DFT results

Calculations on the reaction RuOF4(g) + 2 CH3CH2OH(g) → Ru(s) + 2 CH3CHO(g) + 1/2 O2(g) + 4 HF(g) with r2SCAN+rVV10//rev-vdW-DF2 (remark: this method missed its lab check, putting depositions too far uphill) yield a ΔE$_{rxn}$ (electronic) of -0.33 eV, a Gibbs free energy of reaction at 200 °C and 1 bar partial pressure of each gas of -3.01 eV, a Gibbs free energy of reaction at 300 °C and 1 bar partial pressure of each gas of -3.50 eV and a Gibbs free energy of reaction at 400 °C and 1 bar partial pressure of each gas of -4.00 eV. Calculations on the reaction 4/3 AlH3(N(CH3)3)(g) + MoBr4(g) → Mo(s) + 4/3 AlBr3(g) + 4/3 N(CH3)3(g) + 2 H2(g) with rev-vdW-DF2 (remark: this method missed its lab check, putting depositions too far uphill) yield a ΔE$_{rxn}$ (electronic) of -3.14 eV, a Gibbs free energy of reaction at 200 °C and 1 bar partial pressure of each gas of -4.51 eV, a Gibbs free energy of reaction at 300 °C and 1 bar partial pressure of each gas of -4.77 eV and a Gibbs free energy of reaction at 400 °C and 1 bar partial pressure of each gas of -5.04 eV.